SnAuTe [P2₁3, no. 198]; r²SCAN+rVV10; field gradient Vzz (Au): -2.43 ×10²¹ V/m²; field gradient's asymmetry (Au): 0.00; quadrupole coupling size (Au): 32.2 MHz; highest NQR line (Au): 16.1 MHz
IrYAs [I4₁md, no. 109]; r2SCAN meta-GGA; field gradient Vzz (Ir): 30.1 ×10²¹ V/m²; field gradient's asymmetry (Ir): 0.60; quadrupole coupling size (Ir): 595 MHz; highest NQR line (Ir): 315 MHz
Ca2IrZn [Amm2]; r2SCAN meta-GGA; field gradient Vzz (Ir): 8.16 ×10²¹ V/m²; field gradient's asymmetry (Ir): 0.40; quadrupole coupling size (Ir): 161 MHz; highest NQR line (Ir): 82.6 MHz
LiAgHgBr4 [Imma]; r²SCAN+rVV10; field gradient Vzz (Hg): 1.64 ×10²¹ V/m²; field gradient's asymmetry (Hg): 0.38; quadrupole coupling size (Hg): 15.4 MHz; highest NQR line (Hg): 7.88 MHz
Sr2AuIn [P4/mmm]; r2SCAN meta-GGA; field gradient Vzz (Au): -4.11 ×10²¹ V/m²; field gradient's asymmetry (Au): 0.00
Sc5PtCu2 [I4/mcm]; r2SCAN meta-GGA; field gradient Vzz (Pt): -3.08 ×10²¹ V/m²; field gradient's asymmetry (Pt): 0.00
Pt₄Pd₃Mo₂ [C2/m, no. 12]; r2SCAN meta-GGA; field gradient Vzz (Mo): -2.96 ×10²¹ V/m²
WFeNiIr [I-4m2]; r2SCAN meta-GGA; field gradient Vzz (Ir): -10.4 ×10²¹ V/m²; field gradient's asymmetry (Ir): 0.00; quadrupole coupling size (Ir): 206 MHz; highest NQR line (Ir): 103 MHz